BN (F-43m), C on N's site next to C on N's site, charge -1, spin 1/2, about C2v symmetry, nucleus: B with 2 N at 1.55 Å and 2 C at 1.62 Å, 1.62 Å from the atom with the most spin by r²SCAN on HSE06 geometries -> ¹¹B quadrupolar coupling constant C_Q -0.62 MHz, Voronoi spin population of the atom 0.118 electrons